{"compound": "GdRu2B2", "space_group": "Fddd", "system": "(001) surface, 4.9 Å film", "method": "GGA-PBEsol", "avg. NN distance r_NN [Å]": 2.106, "film thickness t from the outermost nuclear positions [Å]": 4.080, "shortest interatomic distance [Å]": 1.952}
{"compound": "orthorhombic Al₂NiSr (110)", "space_group": "Cmcm", "system": "7.7 Å thick", "method": "r²SCAN", "avg. NN distance r_NN [Å]": 2.585, "film thickness t from the outermost nuclear positions [Å]": 5.117, "shortest interatomic distance [Å]": 2.398}
{"compound": "tetragonal Ir₂LaScTi (100)", "space_group": "I4̄m2", "system": "8.5 Å thick", "method": "r²SCAN", "avg. NN distance r_NN [Å]": 2.597, "film thickness t from the outermost nuclear positions [Å]": 7.043, "shortest interatomic distance [Å]": 2.391}
{"compound": "orthorhombic PbTe₂ (001)", "space_group": "Pnnm", "system": "9.5 Å thick", "method": "GGA-PBEsol", "avg. NN distance r_NN [Å]": 2.865, "film thickness t from the outermost nuclear positions [Å]": 7.270, "shortest interatomic distance [Å]": 2.753}
{"compound": "MgCdHgS3", "space_group": "Imm2", "system": "(010) surface, 4.1 Å film", "method": "HSE", "avg. NN distance r_NN [Å]": 2.419, "film thickness t from the outermost nuclear positions [Å]": 2.664, "shortest interatomic distance [Å]": 2.376}
{"compound": "tetragonal CoMo₂Ni (100)", "space_group": "I4/mmm", "system": "5.5 Å thick", "method": "r²SCAN", "avg. NN distance r_NN [Å]": 2.559, "film thickness t from the outermost nuclear positions [Å]": 3.636, "shortest interatomic distance [Å]": 2.530}
{"compound": "monoclinic Ag₂Cr₂MnS₆ (010)", "space_group": "C2/m", "system": "10.2 Å thick", "method": "r²SCAN", "avg. NN distance r_NN [Å]": 2.334, "film thickness t from the outermost nuclear positions [Å]": 8.713, "shortest interatomic distance [Å]": 2.256}
{"compound": "tetragonal Co₂Ni (001)", "space_group": "I4₁/amd", "system": "20.7 Å thick", "method": "GGA-PBEsol", "avg. NN distance r_NN [Å]": 2.423, "film thickness t from the outermost nuclear positions [Å]": 18.85, "shortest interatomic distance [Å]": 2.390}
{"compound": "Sn2Ge3S2Se3", "space_group": "Cm", "system": "(010) surface, 5.9 Å film", "method": "GGA-PBEsol", "avg. NN distance r_NN [Å]": 2.485, "film thickness t from the outermost nuclear positions [Å]": 4.104, "shortest interatomic distance [Å]": 2.217}
{"compound": "rhombohedral CoCu₅Sn₆ (112̄0)", "space_group": "R3̄", "system": "7.0 Å thick", "method": "r²SCAN", "avg. NN distance r_NN [Å]": 2.498, "film thickness t from the outermost nuclear positions [Å]": 5.686, "shortest interatomic distance [Å]": 2.452}
{"compound": "rhombohedral Ag₃Pt₂ (101̄1)", "space_group": "R3̄m", "system": "7.2 Å thick", "method": "r²SCAN", "avg. NN distance r_NN [Å]": 2.735, "film thickness t from the outermost nuclear positions [Å]": 5.971, "shortest interatomic distance [Å]": 2.635}
{"compound": "tetragonal PtTa₂ (101)", "space_group": "I4/mmm", "system": "13.7 Å thick", "method": "r²SCAN", "avg. NN distance r_NN [Å]": 2.759, "film thickness t from the outermost nuclear positions [Å]": 12.46, "shortest interatomic distance [Å]": 2.674}
{"compound": "rhombohedral Cs₄HgP₂ (112̄0)", "space_group": "R3̄m", "system": "6.1 Å thick", "method": "HSE", "avg. NN distance r_NN [Å]": 3.018, "film thickness t from the outermost nuclear positions [Å]": 4.066, "shortest interatomic distance [Å]": 2.397}
{"compound": "tetragonal CrMoV₂ (110)", "space_group": "P4/mmm", "system": "6.3 Å thick", "method": "r²SCAN", "avg. NN distance r_NN [Å]": 2.502, "film thickness t from the outermost nuclear positions [Å]": 4.378, "shortest interatomic distance [Å]": 2.447}
{"compound": "SiTaW", "system": "(010) thin film, thickness ≈ 9 Å, indexed as {100} in the underlying tetragonal cell, Nb substituted for the outermost Ta", "method": "GGA-PBEsol", "avg. NN distance r_NN [Å]": 2.533, "separation of the outermost nuclei along the surface normal [Å]": 7.638, "substituent–host nearest-neighbor distance in the film [Å]": 2.557}
{"compound": "hexagonal CSSc₂ (112̄0)", "space_group": "P6₃/mmc", "system": "5.1 Å thick", "method": "r²SCAN", "avg. NN distance r_NN [Å]": 2.265, "film thickness t from the outermost nuclear positions [Å]": 4.127, "shortest interatomic distance [Å]": 2.134}
{"compound": "As₂NiTi₆", "system": "(101̄0) thin film, film thickness ~12 Å, plane indexed on the ordered lattice, Hf replacing the outermost Ti atoms", "method": "GGA-PBEsol", "avg. NN distance r_NN [Å]": 2.520, "separation of the outermost nuclei along the surface normal [Å]": 10.72, "substituent–host nearest-neighbor distance in the film [Å]": 2.675}
{"compound": "HfGa2-type Al₂Ti (001)", "system": "12.1 Å thick", "method": "r²SCAN", "avg. NN distance r_NN [Å]": 2.724, "film thickness t from the outermost nuclear positions [Å]": 10.24, "shortest interatomic distance [Å]": 2.686}
{"compound": "monoclinic GeHgSe (010)", "space_group": "P2₁/m", "system": "4.0 Å thick", "method": "GGA-PBEsol", "avg. NN distance r_NN [Å]": 2.687, "film thickness t from the outermost nuclear positions [Å]": 2.191, "shortest interatomic distance [Å]": 2.578}
{"compound": "LaPt", "space_group": "Cmcm", "system": "(100) surface, 3.9 Å film", "method": "r²SCAN", "avg. NN distance r_NN [Å]": 2.828, "film thickness t from the outermost nuclear positions [Å]": 2.508, "shortest interatomic distance [Å]": 2.828}
{"compound": "tetragonal As₄BiLa₅ (110)", "space_group": "I4/mmm", "system": "9.3 Å thick", "method": "r²SCAN", "avg. NN distance r_NN [Å]": 3.058, "film thickness t from the outermost nuclear positions [Å]": 6.851, "shortest interatomic distance [Å]": 3.006}
{"compound": "orthorhombic Ga₂NTa₄ (100)", "space_group": "Pbam", "system": "10.8 Å thick", "method": "r²SCAN", "avg. NN distance r_NN [Å]": 2.286, "film thickness t from the outermost nuclear positions [Å]": 9.695, "shortest interatomic distance [Å]": 2.105}
{"compound": "orthorhombic copper carbodiimide (CuCN₂)", "space_group": "Cmcm", "system": "2D form, 2-layer-thick film", "method": "r²SCAN+D3(BJ)", "avg. NN distance r_NN [Å]": 1.415, "separation of the outermost nuclei along the surface normal [Å]": 4.602, "average layer-to-layer distance [Å]": 3.107}
{"compound": "trigonal Fe₄NbTi (101̄0)", "space_group": "P3̄m1", "system": "8.1 Å thick", "method": "GGA-PBEsol", "avg. NN distance r_NN [Å]": 2.416, "film thickness t from the outermost nuclear positions [Å]": 6.785, "shortest interatomic distance [Å]": 2.239}